Q: What does GGA-PBEsol give for Si substituting for Cu at the metastable Σ5 (310)[001] symmetric tilt grain boundary in θ-CuAl<sub>2</sub> (one solute atom per 0.91 nm²) (remark: not checked against measurements)?
A: The segregation energy from a substitutional site in bulk CuAl2 (negative if bound) (most stable site) is -0.16 eV.